Computed values

At the rev-vdW-DF2 level, CoF_ads on cobalt (0001) (remark: this method missed its lab check) shows a formation energy (against Co(s), HF(g) and H2(g)) of 0.19 eV. According to optB88-vdW//rev-vdW-DF2, CH<sub>3</sub>NC(CH<sub>3</sub>)(O)NCH<sub>3</sub>_ads on ruthenium (10-11) (remark: the same calculation in rev-vdW-DF2 missed its lab check) has a formation energy (against CH4(g), NH3(g), H2O(g) and H2(g)) of 2.41 eV.